1. (2×1)-reconstructed Si(100) surface with each dimer atom capped by one Cl, C atom (in C2H2; bonded to H and C, and to Cl of the surface) of reacted C2H2 (turned into C2H2Cl (with Cl from the slab, on Si)), areal coverage of 0.85 per square nanometer: r²SCAN ΔSCF on r²SCAN+rVV10 geometries (remark: not checked against measurements; other products may be lower; less sure, as electrons probably drifted into a level that the hole pulls down) ΔBE(C 1s) vs. C bonded to H and C in C₂H₂(g) -0.58 eV, core-hole screening contribution to the C 1s binding-energy shift relative to C bonded to H and C in gaseous C₂H₂ -3.02 eV
2. dissociation of adsorbed Ir(CF₃C(O)CC(CF₃)O) into Ir* and CF₃C(O)CC(CF₃)O* on Ir(100): rev-vdW-DF2 d(Ir–O) at the transition state for the bond being cleaved 2.90 angstrom, magnitude of the TS imaginary frequency with the slab atoms held fixed 119 cm⁻¹, net atomic Bader charges summed over the adsorbate in the transition state -0.80 e, ΔZPE‡ (forward) -0.01 eV
3. NiSi (nickel monosilicide) in Pnma, orthorhombic, freestanding (100) thin film (t = 1.28 nm), 20-atomic-layer slab, both surfaces Si-terminated, unrelaxed spacing of 0.87 Å to the subsurface Ni layer, ordered H adlayer (5.4 atoms/nm²) on the top surface, T = 300 K, transport along [001]: RPBE on rescaled r²SCAN geometries (remark: not checked against measurements) ballistic-limit G/W 4.23 G₀/nm, G_ballistic/A 0.252 ×10¹⁵ S/m², ballistic conductance per area normalized to the bulk value 0.515, conductivity ratio σ/σ_bulk assuming equal, constant relaxation times 0.312, G_bal/G_bal,clean along the same crystal direction 0.690
4. zinc-blende ZnSe, H interstitial defect, q = -1, C2v: HSE06 at r²SCAN's lattice (remark: the structure may be metastable in r2SCAN) ⟨d(H–Zn)⟩ (defect H, 2 neighbors, 64-site cell, 1 k-point) 1.764 angstrom
5. hydroxylated α-Al2O3(0001), with 15.3 bridging OH per nm², band of the antisymmetric Al-C stretch of CH3 bonded to Al (mixed with the rock of CH3 bonded to Al; the higher in wavenumber of 2 such; 2 modes per cell) at the reacting site after the step O-SiMe3* + Al2Me6 → O-Al2Me5* + SiMe4 (earlier: SiMe3(NMe2) binds at O-H and loses NMe2 as HNMe2), 1.4 nm² cell: DFT-PBEsol (remark: the product may have lower forms) average length of the bonds undergoing the stretching vibration 1.976 angstrom
6. sinoite (disilicon dinitride oxide), pair made of N on the O site and a C substitutional on N, C1 geometry, q = +2: DFT-r2SCAN C-N bond distance at the defect site 1.331 angstrom, total spin magnetic moment 0 μ_B
7. hydroxylated monoclinic HfO₂(-111), with 2.3 terminal OH and 2.3 bridging OH per nm², reaction O-H* + PCl3 → O-PCl2* + HCl (first ligand exchange), 1.31 nm² supercell: r²SCAN+rVV10 final length of the P-O bond formed in the reaction 1.52 angstrom
8. gaseous RhCp(chd), name: (1,3-cyclohexadiene)(cyclopentadienyl)rhodium: binary-encounter-Bethe (BEB) theory on G0W0 levels//ωB97X-D3(BJ) (remark: not checked against measurements) total electron-impact ionization cross section at 8 eV 0.192 Å², total electron-impact ionization cross section at 10 eV 1.68 Å², total electron-impact ionization cross section at 12 eV 3.83 Å², total electron-impact ionization cross section at 15 eV 8.09 Å², total electron-impact ionization cross section at 20 eV 15.7 Å², total electron-impact ionization cross section at 30 eV 26.3 Å²
9. rutile germanium(IV) oxide, Ir substitutional on Ge, minimum-energy configuration at every charge state: DFT-HSE06 (remark: the supercell may bias an open shell's anisotropy; not checked against measurements) slope of the defect formation energy versus biaxial strain in the (001) plane (tensile positive) for charge state 0 -25 meV/%, strain derivative of the defect formation energy under uniaxial tension along [100], charge state 0 -7 meV/%
10. amorphous SiO2 with 4.1 F per nm², etch step (*O)2SiF2 + CH3F(g) → (*O)SiF3 + *OCH3 (CH3F breaking the Si-O back bond; once the site has reacted with 1 HF), at the Si that starts bonded to F at 1.56, F at 1.57, O at 1.60 and O at 1.60 Å, whose 1.60 Å bond breaks, 1.45 nm² cell: transition-state theory on HSE06-D3(BJ)//r²SCAN+rVV10 with a CCSD(T) cluster correction (remark: r2SCAN+rVV10 missed its lab check on barriers; one patch of a glass that a learned potential made; one site of one small amorphous model; the surface is metastable, as it has a lower form) log₁₀[r(1 Torr, 25 °C)/s⁻¹] for reaction from the gas phase (r per free site) -38.9, log₁₀[r(1 Torr, 250 °C)/s⁻¹] for reaction from the gas phase (r per free site) -21.5, log₁₀[r(1 Torr, 600 °C)/s⁻¹] for reaction from the gas phase (r per free site) -12.0, log base 10 of the per-second reaction rate constant of the adsorbed species at 25 °C -32.5, log base 10 of the per-second reaction rate constant of the adsorbed species at 250 °C -13.5, log base 10 of the per-second reaction rate constant of the adsorbed species at 600 °C -3.4
11. galena (PbS) in Fm-3m, Ru on Pb's site: r²SCAN+rVV10 with HSE06 band edges (remark: spin-orbit coupling matters here, and is left out; less sure for a partly filled d or f shell; this method missed its lab check) (1+/0) CTL above the VBM 0.58 eV, (1+/0) CTL below the CBM 0.23 eV
12. GaP (gallium monophosphide) in F-43m, cubic, PKA on the Ga sublattice, single 17.2 eV recoil along [-1 -0.72 0.65] in a 144-atom cell at 0 K, 4-fold P coordination, launched 11° from the vector to a bonded neighbour, initial line of flight passing 0.5 Å from the P atom 2.3 Å ahead: r²SCAN molecular dynamics distance of the primary knock-on atom (PKA) from its initial position at 6.24 fs 0.43 angstrom, distance of the primary knock-on atom (PKA) from its initial position at 7.96 fs 0.54 angstrom, distance of the primary knock-on atom (PKA) from its initial position at 11.64 fs 0.75 angstrom, distance of the primary knock-on atom (PKA) from its initial position at 18.08 fs 1.03 angstrom, distance of the primary knock-on atom (PKA) from its initial position at 25.59 fs 1.23 angstrom, distance of the primary knock-on atom (PKA) from its initial position at 39.18 fs 1.52 angstrom
13. the gas-phase dissociative ionization e⁻ + Si(NMe2)2(OMe) → Si(NMe2)(OMe) + NMe2⁺ (rearranged) + 2 e⁻: ωB97M-V//ωB97X-D3(BJ) (remark: not checked against measurements) thermodynamic energy threshold E_thr at 0 K 7.48 eV
14. adsorbed Sn3 cluster on fully H-capped 4H-SiC(0001) (one Si–H bond per top-layer Si), lowest-energy 2D structure, lying flat: r²SCAN+rVV10 d_min(Sn-Sn) in the cluster 2.83 angstrom, minimum distance to surface H atoms 3.37 angstrom, total Bader charge of the cluster 0.06 e, cluster net spin magnetic moment from Hirshfeld analysis 2.0 μ_B, cluster/support interaction energy with the isolated cluster kept at its adsorbed geometry (positive for attraction) 0.32 eV
15. amorphous ternary oxide containing indium and zinc in a mole ratio of 1 to 1, O atom (bonded to 2 In and 2 Zn; 3.38 Å from the defect) at interstitial H (charge -1; as a hydroxyl; nearest metals In at 2.2 Å, Zn at 2.3 Å, Zn at 2.3 Å, Zn at 2.5 Å and Zn at 2.8 Å): DFT-r2SCAN (remark: such values missed their lab check; a learned potential made the glass; it may ionize in a larger cell; metals trap two of the electrons, and in HSE06 such forms are almost never as stable as charge +1) nuclear quadrupole coupling constant C_Q of ¹⁷O 3.17 MHz, asymmetry parameter of the nuclear quadrupole interaction 0.45
16. Ge(111), with one H on each top Ge atom, etch step (*Ge)Ge(OH)3 + HF(g) → *GeH + GeF(OH)3(g) (HF breaking the last Ge-Ge back bond; once the site has reacted with 2 H2O), 1.25 nm² cell: r²SCAN+rVV10 (remark: not checked against measurements) energy change on adsorption of the intact reactant (negative if bound) -0.57 eV